Task: estimate the DFT (r2SCAN) result for Sr3Rh2Sn2 (space group #57).
Answer: atomic volume 27 A^3/atom